DFT results

According to DFT (r2SCAN), the Σ33 (225)[1-10] symmetric tilt grain boundary in fcc Cu (remark: may depend on the cell's size) has a radius of the largest sphere that contains no nucleus of 1.92 Å.